Simulation summary

Within rev-vdW-DF2//r2SCAN+rVV10, tetrakis(dimethylamido)hafnium adsorbed on a full inhibitor layer of (dimethylamino)trimethylsilane (bound by SiMe3(NMe2) → SiC4H12N* + CH3*; 1.1 per nm²) on bare W-terminated WC(0001) (slab cell with a surface area of 0.88 nm²) (remark: not checked against measurements) is found to have an adsorption energy for molecular (undissociated) adsorption, negative if favorable of -0.88 eV.
Within rev-vdW-DF2//r2SCAN+rVV10, MoCl5 adsorbed on a full inhibitor layer of butyltrihydroxysilane (bound by Si(nBu)(OH)3 → SiC4H11O3* + ½ H2; 5.2 per nm²), less one molecule per cell, on bare (110) face of molybdenum (slab cell with a surface area of 1.54 nm²) (remark: not checked against measurements; includes a rearrangement of the surface; the adsorbed precursor is ionized, so this holds only at about one per cell; the reference layer relaxed to a lower form) is found to have an adsorption energy for molecular (undissociated) adsorption, negative if favorable of -1.48 eV.
Bis(cyclopentadienyl)nickel adsorbed on a full inhibitor layer of (dimethylamino)trimethylsilane (bound by SiMe3(NMe2) + H* → SiC3H9* + C2H7N; 0.7 per nm²) on methylated a-SiO2 representing SiOCH, with surface densities of 2.8 nm⁻² for Si-CH3 and 1.4 nm⁻² for OH (slab cell with a surface area of 1.45 nm²) was studied in rev-vdW-DF2//r2SCAN+rVV10 (remark: not checked against measurements; one patch of a glass that a learned potential made; the slab may have a lower form), where its adsorption energy for molecular (undissociated) adsorption, negative if favorable equals -0.53 eV.
Within r2SCAN+rVV10, MoCl5 adsorbed on a full inhibitor layer of acetylacetone (enol) (bound by Hacac + OH* → C5H7O2* + H2O; 2.5 per nm²) on model Ru native oxide: disordered RuO2 overlayer on Ru(0001), 3.8 OH per nm² (slab cell with a surface area of 1.57 nm²) (remark: not checked against measurements; includes a rearrangement of the surface; one patch of a glass that a learned potential made) is found to have an adsorption energy for molecular (undissociated) adsorption, negative if favorable of -1.67 eV.